Calculations on monoclinic MoCrAs4 [Cm] with DFT-r2SCAN yield a formation enthalpy of -0.15 eV per atom.
With DFT-HSE06, we obtain for Rh substituting for Pd (4-fold site) in trigonal Pd2Si [P31m] (substitution level 1/18) (remark: doubtful: it includes the strain energy of another functional's geometry) a substitution energy of -0.20 eV.